Calculated properties

We ran RPBE//rev-vdW-DF2 on the reaction CH3CHOH* → CH3CHO* + H* on Mo(110) and found that its activation barrier from the adsorbed reactant is 0.67 eV.
When gaseous Zn(NMe2) is calculated with ωB97M-V//PBE0-D3(BJ), the ground-state spin multiplicity is 2.
When gaseous MgCp(NHMe)⁺ (doublet, cation of: (cyclopentadienyl)(methylamido)magnesium) is calculated with ωB97X-D3(BJ), the Hirshfeld charge on the Mg atom is 0.68 e, the Hirshfeld charge on the cyclopentadienyl ligand is -0.05 e, the Hirshfeld charge on the methylamido ligand is 0.37 e, the Hirshfeld spin population on the Mg atom is 0.03, the Hirshfeld spin population on the cyclopentadienyl ligand is 0.01 and the Hirshfeld spin population on the methylamido ligand is 0.96.
When a Zn atom (bonded to 4 O; 2.54 Å from the defect) at interstitial H (charge -1; as a hydroxyl; nearest metals Ga at 2.4 Å, Ga at 2.5 Å, Zn at 2.5 Å, Ga at 2.6 Å and In at 2.7 Å) in InGaZnO4 (amorphous, quench rate = 3 K/ps) is calculated with r2SCAN (remark: such values missed their lab check; a learned potential made the glass; metals trap two of the electrons, and in HSE06 such forms are almost never as stable as charge +1; includes a lasting rearrangement of the glass), the quadrupole coupling C_Q of ⁶⁷Zn is 14.9 MHz and the field-gradient asymmetry η is 0.58.
We ran r2SCAN+rVV10 on a surface O atom (bonded to 3 Al, and to Hf of the adsorbate; 0.1 Å below the adsorbate-free surface's top heavy atom; one of 3 alike) beside intact adsorbed HfCl4 on bare α-Al2O3(0001) (coverage 0.73 per nm²) (remark: at best metastable, as a reacted form is lower) and found that its shortest bond length O-Al is 1.82 Å, its longest bond length O-Al is 2.01 Å and its bond length O-Hf (to the adsorbate) is 2.12 Å.
When adsorbed AlH3(N(CH3)3) on Cu(111) is calculated with rev-vdW-DF2, the shortest bond from adsorbate Al to surface Cu is 2.51 Å, the shortest bond from adsorbate H to surface Cu is 1.62 Å, the Al-N bond length within the adsorbate is 2.10 Å, the C-N bond length within the adsorbate is 1.48 Å and the longest Al-H bond length within the adsorbate is 1.76 Å.
When a C atom (in C6H18N3Ti; bonded to 3 H and N; C-N 1.46 Å; one of 5 alike) of the adsorbed product of the step Ti(NMe2)4 → Ti(NMe2)3* + NMe2* on bare Ru(0001) (coverage 0.99 per nm²) is calculated with r2SCAN on r2SCAN+rVV10 geometries (remark: the product may have lower forms), the Bader charge of C (ground state) is 0.33 e, the Bader charge of C (with the core hole, counting its charge) is -0.79 e, the adsorbate's gain of Bader electrons with the core hole (which overstates the charge transfer) is 0.62 and the range of the initial-state C 1s shifts over the like atoms (highest less lowest) is 0.18 eV.
When the reactant complex (RC) for the ligand-exchange reaction AlF3 + SiCl4 → AlClF2 + SiCl3F in the gas phase (spin multiplicity 1) is calculated with ωB97X-D3(BJ), the Si-F distance (bond that the reaction forms) is 3.26 Å and the Si-F Mayer bond order (bond that the reaction forms) is 0.02.
When H2 adsorbed on a full inhibitor layer of butylphosphonic acid (bound by BuPO3H2 → PC4H10O3* + ½ H2; 5.4 per nm²) on clean (110) facet of W (1.48 nm² of surface per supercell) is calculated with r2SCAN+rVV10, the shortest distance from the molecule's H to the surface's W is 1.83 Å, the elongation of the molecule's most stretched H-H bond on adsorption is 18 % and the net Bader charge of the adsorbed molecule is -0.13 e.
When the point defect Mo_{In} in bixbyite indium sesquioxide (In site with O coordination number 6 and average bond distance 2.19 Å, supercell moment 0 μB for charge +3, 1 μB for charge +2) is calculated with HSE06 (remark: such barriers missed their lab check, and real ones can be far lower), the Marcus capture barrier (electron capture at charge +3) is 0.00 eV.
We ran r2SCAN+rVV10 on Pt_2 cluster on the clean GaAs(110) surface (minimum-energy geometry found, adsorbate–surface reaction allowed) (remark: this method missed its lab check; an atom lies within the surface; it reacts with the surface, and a lower structure may well be missing) and found that its binding energy per atom against isolated adatoms (positive if bound) is 0.17 eV, its energy per atom relative to the bulk metal is 0.87 eV and its binding energy per atom against free atoms (positive if bound) is 5.24 eV.
When adsorbed CHCCHCCF2 on Al-terminated θ-CuAl2(001) is calculated with detailed balance with unit sticking on r2SCAN+rVV10//rev-vdW-DF2 (remark: the same calculation in rev-vdW-DF2 missed its lab check on binding energies), the log10 of the desorption rate constant in s⁻¹ (200 °C) is -23.9, the log10 of the desorption rate constant in s⁻¹ (300 °C) is -16.3 and the log10 of the desorption rate constant in s⁻¹ (400 °C) is -10.9.
We ran RPBE at r2SCAN's lattice on the V_{Si}–C_{Si} center in diamond cubic silicon (charge state +1, C_3v symmetry) and found that its mean distance from C to 3 Si neighbours (for the defect's C, 64-site cell, one k-point) is 1.919 Å.
We ran HSE06 on r2SCAN geometries on heavily boron-doped SiGe (F-43m, 1.5×10²¹ dopant atoms/cm³ on 6.25% of the silicon sites) (neutral dopants arranged periodically in an ordered alloy, fixed undoped r2SCAN cell, without spin-orbit interaction) (remark: this method missed its lab check) and found that its calculated change in the band gap on doping (between the host-like band edges) is -0.055 eV.
When an N atom (bonded to H and 2 Si) of gaseous disilazane (isolated gas-phase molecule) is calculated with r2SCAN ΔSCF on r2SCAN+rVV10 geometries, the core-level N 1s binding energy (from the vacuum level, calibrated to one measured line) is 404.33 eV, the core-level N 1s binding-energy shift (relative to N bonded to 3 H in gaseous NH3) is -1.19 eV, the initial-state part of the N 1s shift (relative to N bonded to 3 H in gaseous NH3) is 0.21 eV and the final-state (screening) part of the N 1s shift (relative to N bonded to 3 H in gaseous NH3) is -1.40 eV.
When the H_{i}–H_{i} center in bixbyite scandium(III) oxide (most stable configuration of each charge state) is calculated with r2SCAN (remark: not checked against measurements), the relaxation volume (charge 0) is 4.3 Å³, the slope of the formation energy with tensile biaxial strain in the (001) plane (charge 0, minimum over orientations) is -61 meV/%, the slope of the formation energy with tensile biaxial strain in the (001) plane (charge 0, maximum over orientations) is -40 meV/%, the slope of the formation energy with tensile strain under uniaxial stress along [110] (charge 0, minimum over orientations) is -33 meV/% and the slope of the formation energy with tensile strain under uniaxial stress along [110] (charge 0, maximum over orientations) is 2 meV/%.
We ran PBEsol on r2SCAN+rVV10 geometries on the Pt(001)/P4mm-PbTiO3(001)/Pt(001) junction in short circuit (9 cation planes thick, ending in PbO, fcc Pt strained to fit the film, abrupt single-domain model) (remark: the same calculation in r2SCAN+rVV10 missed its lab check; the film is so thin that its interfaces distort its middle; includes any change in the interface's bonding) and found that its change in the electron barrier on polarization switching (pointing away from the electrode minus toward it) is 0.24 eV.
We ran HSE06 on the V_{N}–F_{O} center in sinoite (disilicon dinitride oxide) (charge -1, spin 1/2, about C1 symmetry, nucleus: Si with 3 N at 1.75 to 1.77 Å and 1 Si at 2.51 Å, 2.51 Å from the atom with the most spin) and found that its net spin on the atom (in its Voronoi cell) is 0.183 electrons, its net s spin on the atom (in its PAW sphere) is 0.056 electrons, its net p spin on the atom (in its PAW sphere) is 0.063 electrons and its net d spin on the atom (in its PAW sphere) is 0.003 electrons.
We ran r2SCAN+rVV10 on SiH3(NMe2) adsorbed on amorphous SiO2 with 4.1 F per nm² (molecular adsorbate, areal density 0.69 nm⁻²) (remark: one small patch, and a learned potential made the glass; the surface is metastable, as it has a lower form) and found that its net Bader charge on the adsorbate is 0.04 e and its vacuum level shift on adsorption is -0.06 eV.
When an adsorbed Ta atom on Si/Ta-terminated Ta2Si(101) (CuAl2 type) (bulk-terminated, minimum-surface-energy termination) is calculated with PBEsol (remark: not checked against measurements; its lowest form is Ta on Si's site plus Si adatom; this ideal face wouldn't be stable in equilibrium), the effective formation energy (against the bulk, stoichiometric crystal at 300 °C) is 0.26 eV.
When HfCl4 adsorbed on a full inhibitor layer of acetylacetone (enol) (bound by Hacac + OH* → C5H7O2* + H2O; 3.1 per nm²) on non-crystalline Ta2O5 with 4.7 surface OH groups per square nanometer (1.27 nm² of surface per supercell) is calculated with r2SCAN+rVV10 (remark: one patch of a glass that a learned potential made; the slab has a lower form), the shortest distance from the molecule's Hf to the surface's O is 2.22 Å, the shortest distance from the molecule's Hf to an inhibitor's O is 2.11 Å, the height of the precursor's Hf above the undisturbed layer's top heavy atom is -1.5 Å and the net Bader charge of the adsorbed molecule is -0.15 e.
When the Si-terminated NiSi2(111) slab with I substituted at one Si site 4.6 Å below the surface is calculated with BEEF-vdW on rescaled rev-vdW-DF2 geometries (remark: the same calculation in rev-vdW-DF2 missed its lab check on pure metals), the substitution energy (I taken from gaseous HI minus ½ H2, Si returned to solid Si) is 4.04 eV.
When the gas-phase reaction Si(SiMe3)Cl3 → SiCl3 + SiMe3 is calculated with a collision-limit estimate on r2SCAN-D4//PBE0-D3(BJ) (remark: not checked against measurements), the log10 of an upper bound on the high-pressure rate constant in s⁻¹ (200 °C) is -15.6, the log10 of an upper bound on the high-pressure rate constant in s⁻¹ (300 °C) is -9.5 and the log10 of an upper bound on the high-pressure rate constant in s⁻¹ (400 °C) is -5.2.
When the reaction CCN* → C2* + N* on Ir(211) is calculated with harmonic transition-state theory on rev-vdW-DF2 (remark: this method missed its lab check on barriers), the log10 of the forward rate constant in s⁻¹ (200 °C) is -2.6, the log10 of the forward rate constant in s⁻¹ (300 °C) is 0.0, the log10 of the forward rate constant in s⁻¹ (400 °C) is 1.9 and the log10 of the backward rate constant in s⁻¹ (300 °C, per site at unit coverages) is -7.0.
We ran HSE06 on Os on Hf's site in monoclinic HfO2 [P21/c] (net spin 3 μB at charge +1 and 2 μB at charge 0) (remark: from an extrapolated curve; such barriers missed their lab check, and real ones can be far lower) and found that its classical capture barrier from the configuration-coordinate curves (electron capture at charge +1) is 1.50 eV.
When BaTiO3 (perovskite) ((001) film clamped to the lattice of SrRuO3, space group P4mm, pseudocubic axes a ≤ b, single domain at 0 K and fixed strain) is calculated with PBEsol (remark: the same calculation in r2SCAN+rVV10 missed its lab check; the cell is polar, so this may be a frozen ferroelectric's response; r2SCAN+rVV10 missed a lab check of how strain shifts anatase's soft mode), the polarization induced by 1 MV/cm (normal to the film, in the softer sense) is 1.92 μC/cm² and the energy density stored at 1 MV/cm (normal to the film, in the softer sense) is 0.95 J/cm³.
We ran RPBE//rev-vdW-DF2 on SiCl3N(C(CH3)(NCH3))(CH3)* → Me-amd* + SiCl3* on Si-terminated IrSi(011) (b < a < c) (Me-amd: N,N'-dimethylacetamidinate) (remark: not checked against measurements; a lower, chelated state may have been missed) and found that its reaction energy (each species adsorbed separately) is -1.56 eV.
We ran r2SCAN on HSE06 geometries on the point defect V_{Zr} in monoclinic zirconium oxide (charge -1, spin 1/2, about C1 symmetry, nucleus: Zr with 7 O at 2.06 to 2.28 Å, 5.8 Å from the atom with the most spin) (remark: the state is in doubt; the isotropic part lacks core polarization; in a test radical the isotropic part was over 25% off the all-electron value) and found that its axial ⁹¹Zr hyperfine coupling b (A∥ = a + 2b) is -0.12 MHz.
We ran LAK on r2SCAN geometries on a Ga atom (bonded to 5 O; 2.38 Å from the defect) at interstitial H (charge -1; as a hydroxyl; nearest metals Ga at 2.4 Å, Ga at 2.4 Å, Ga at 2.4 Å, Ga at 2.5 Å and Ga at 2.8 Å) in amorphous oxide with a metal composition of In:Ga:Zn = 1:4:1 (remark: such values missed their lab check; a learned potential made the glass; it may ionize in a larger cell; metals trap two of the electrons, and in HSE06 such forms are almost never as stable as charge +1) and found that its quadrupole coupling C_Q of ⁷¹Ga is 21.1 MHz.
When the reaction NH2* + AcOH → OAc* + NH3 (AcOH = acetic acid) on (3 NH2 + 1 NH3) per 4 top Al atoms on AlN(0001) (1.00 nm² of surface per supercell) is calculated with HSE06-D3(BJ)//r2SCAN+rVV10 (remark: r2SCAN+rVV10 missed its lab check on barriers; a lower path may exist; the polar slab has an unscreened field), the activation barrier (from the adsorbed state) is 2.85 eV, the transition-state energy (relative to the separated reactants) is 2.27 eV and the largest barrier from a minimum on the path itself is 2.97 eV.
When SiH3I adsorbed on the (110) facet of Mo3Si with Si as the terminating layer is calculated with optB88-vdW//rev-vdW-DF2 (remark: the same calculation in rev-vdW-DF2 missed its lab check; some starts fell apart, so it may be short-lived), the adsorption energy (negative if bound) is -1.58 eV and the formation energy (against SiH4(g), HI(g) and H2(g)) is -2.25 eV.
When an In atom (bonded to 6 O; 2.92 Å from the defect) at interstitial H (charge -1; as H on metal; nearest metals Ga at 1.5 Å, Ga at 2.6 Å, Ga at 2.9 Å, In at 2.9 Å and In at 3.3 Å) in a-InGaO (In:Ga = 2:1) is calculated with LAK on r2SCAN geometries (remark: such values missed their lab check, which had only other elements; a learned potential made the glass; usually not the lowest form at this charge; includes a lasting rearrangement of the glass), the quadrupole coupling C_Q of ¹¹⁵In is -302 MHz.